DFT results

Co at the (11-23)[1-100] symmetric tilt grain boundary in hcp Ru (substituting for Ru 0.6 Å from the boundary plane, one solute atom per 0.83 nm²) was studied in r2SCAN (remark: this method missed its lab check), where its ΔE_seg (bulk Ru substitutional reference, negative = exothermic segregation) equals -0.35 eV.
Within PBEsol, Mn at the Ru(0001)/TiN(111) coincidence interface with Ti-terminated TiN (solute coverage 1 atom per 1.01 nm², 16:13 coincidence cell, 13.9° rotation, TiN strained 0.3% and 0.3%) (remark: not checked against measurements; an idealized interface, with no sites tried inside the TiN) is found to have a min E_seg vs. substitutional solute in bulk Ru (E_seg < 0: segregation favored) of -0.09 eV.
Cl at the coincidence-site-lattice interface Ru(0001)/β-Si3N4(0001) (solute on the most compressed Ru site, one per 1.58 nm², 25:3 cell match, 30° rotation, Si3N4 strain 2.6% and 2.6%) was studied in r2SCAN (remark: not checked against measurements; an idealized interface, with no sites tried inside the Si3N4), where its ΔE_seg (bulk Ru substitutional reference, negative = exothermic segregation) equals -0.94 eV.
Within r2SCAN, interfacial Al at coincident Ru(0001)/TaN(0001) (WC type, Ta-terminated) (solute on the most compressed Ru site, one per 1.01 nm², 16:13 cell match, 13.9° rotation, TaN strain 2.2% and 2.2%) (remark: not checked against measurements; an idealized interface, with no sites tried inside the TaN) is found to have a ΔE_seg (bulk Ru substitutional reference, negative = exothermic segregation) of -0.08 eV.